DFT results

Within r²SCAN+U, CuO24P6Sn2Ti3 (space group P1, no. 1) is found to have a site moments (Cu) of 0.78 μB.
O5PRbV (space group P212121, no. 19) was studied in r²SCAN+U, where its electron density of states mass equals 7.0 m_e, its effective density of conduction states at 300 K equals 4.7e+20 per cm³, its distance to the next conduction band of its spin equals 0.00 eV, its distance to the conduction bottom of the other spin equals 0.67 eV, its hole mass equals 48 m_e and its hole density of states mass equals 16 m_e.
Ba2N2S (space group C2/c, no. 15) was studied in r²SCAN+rVV10, where its field gradient Vzz (Ba) equals -9.17 ×10²¹ V/m², its field gradient's asymmetry (Ba) equals 0.43, its quadrupole coupling size (Ba) equals 52.4 MHz, its highest NQR line (Ba) equals 27.0 MHz, its field gradient Vzz (N) equals -1.53 ×10²¹ V/m² and its field gradient's asymmetry (N) equals 0.29.
C8H4O6U (space group C2/c, no. 15) was studied in r²SCAN + spin-orbit coupling, where its valence spin splitting equals 0.00 meV, its valence spin splitting coefficient α equals 0.00 eV Å, its conduction spin splitting equals 0.00 meV and its conduction spin splitting coefficient α equals 0.00 eV Å.
Hf4MnZn3 (space group P4/mmm, no. 123) was studied in r²SCAN, where its colour CIELAB (L*) equals 78, its colour CIELAB (a*) equals 2, its colour CIELAB (b*) equals 2 and its colour CIELAB (C*) equals 2.
Au4InSr3 (space group Immm, no. 71) was studied in r²SCAN, where its formation energy equals -0.69 eV per atom.
Within r²SCAN, Al8Cu4Th (space group I4/mmm, no. 139) is found to have an absorption of a small sphere in water (400 to 700 nm) of 11 μm²/μm³ and an absorption of a small sphere in water (700 to 1350 nm) of 2.9 μm²/μm³.
Ba2O6VZr (space group I4/mmm, no. 139) was studied in r²SCAN+U, where its calculated band gap equals 0.80 eV.
Cs2O7P2Sr (space group C2/c, no. 15) was studied in r²SCAN shifted to the HSE06 gap, where its refractive index at 589 nm (perpendicular to the ab plane) equals 1.62, its refractive index at 589 nm (along a) equals 1.64 and its refractive index at 589 nm (along b) equals 1.65.
CoP4Ru (space group P2/m, no. 10) was studied in r²SCAN, where its elastic constant (C11) equals 391 GPa, its elastic constant (C12) equals 143 GPa, its elastic constant (C13) equals 90.6 GPa, its elastic constant (C22) equals 267 GPa, its elastic constant (C23) equals 55.1 GPa and its elastic constant (C33) equals 469 GPa.
Cu2MnTe2 (space group F-43m, no. 216) was studied in r²SCAN shifted to the HSE06 gap, where its direct absorption at 589 nm equals 24 per μm and its efficiency of an ideal solar cell 0.5 μm thick by direct absorption equals 30.8 %.
Within r²SCAN+U+rVV10, Cl8Cu2HfRb (space group P-1, no. 2) is found to have a calculated least direct gap of 0.51 eV and a calculated band gap with spin-orbit coupling of 0.50 eV.